First-principles data

| Compound | Space group | Functional | Result | expt. |
|---|---|---|---|---|
| Lu<sub>2</sub>Ni<sub>3</sub>Si<sub>5</sub> (lutetium nickel silicide) | Ibam | DFT (r2SCAN) | mass density 7.71 g/cm³; decomposition energy (negative if stable) -6 meV atom⁻¹; cohesive energy of the solid 5.36 eV per atom; DOS at E<sub>F</sub> 0.25 per eV per atom | - |
| Gd<sub>2</sub>Cl<sub>3</sub> (gadolinium chloride) | C2/m | DFT (PBE) | mass density 4.89 g/cm³; decomposition energy (negative if stable) -28 meV atom⁻¹; cohesive energy of the solid 4.22 eV per atom | Gd2Cl3 (Cm): density = 5.21 g/cm³ (single crystal, X-ray density, X-ray diffraction) |
| Na<sub>2</sub>Be<sub>5</sub>P<sub>4</sub> (sodium beryllium phosphide) | P-4m2 | DFT (PBE) | mass density 2.22 g/cm³; decomposition energy (negative if stable) 21 meV atom⁻¹; cohesive energy of the solid 3.52 eV per atom | - |
| PSi<sub>5</sub>V<sub>3</sub> | C2 | DFT (r2SCAN) | mass density 4.84 g/cm³; decomposition energy (negative if stable) 43 meV atom⁻¹; cohesive energy of the solid 5.00 eV per atom; DOS at E<sub>F</sub> 0.42 per eV per atom | - |
| K<sub>2</sub>FeBeH<sub>6</sub> (potassium iron beryllium hydride) | P-3m1 | DFT (r2SCAN) | mass density 2.21 g/cm³; decomposition energy (negative if stable) -52 meV atom⁻¹; cohesive energy of the solid 2.74 eV per atom | - |
| Mn4FePt5 | P4/mmm | DFT (r2SCAN) | mass density 14.28 g/cm³; decomposition energy (negative if stable) 8 meV atom⁻¹; cohesive energy of the solid 5.27 eV per atom; DOS at E<sub>F</sub> 0.30 per eV per atom | - |
| NaOs3O9 | P-3m1 | DFT (r2SCAN) | mass density 7.67 g/cm³; decomposition energy (negative if stable) 28 meV atom⁻¹; cohesive energy of the solid 5.11 eV per atom; DOS at E<sub>F</sub> 0.29 per eV per atom | - |
| KRh<sub>3</sub>O<sub>6</sub> (potassium rhodium oxide) | P-31m | DFT (r2SCAN) | mass density 4.76 g/cm³; decomposition energy (negative if stable) 66 meV atom⁻¹; cohesive energy of the solid 4.50 eV per atom; DOS at E<sub>F</sub> 0.75 per eV per atom | - |
| NbNi3Zn2As3 | Imm2 | DFT (r2SCAN) | mass density 7.63 g/cm³; decomposition energy (negative if stable) 21 meV atom⁻¹; cohesive energy of the solid 3.91 eV per atom; DOS at E<sub>F</sub> 0.03 per eV per atom | - |
| As<sub>2</sub>Hf<sub>7</sub>Sb<sub>4</sub>Ti<sub>5</sub> | P-4m2 | DFT (r2SCAN) | mass density 10.10 g/cm³; decomposition energy (negative if stable) 33 meV atom⁻¹; cohesive energy of the solid 5.34 eV per atom; DOS at E<sub>F</sub> 0.57 per eV per atom | - |
| Gd2In | P63/mmc | DFT (PBE) | mass density 8.13 g/cm³; decomposition energy (negative if stable) -13 meV atom⁻¹; cohesive energy of the solid 3.62 eV per atom; DOS at E<sub>F</sub> 0.93 per eV per atom | - |
| CsRuP | P4/nmm | r2SCAN+rVV10 | mass density 4.51 g/cm³; decomposition energy (negative if stable) -44 meV atom⁻¹; cohesive energy of the solid 4.32 eV per atom; DOS at E<sub>F</sub> 0.61 per eV per atom | - |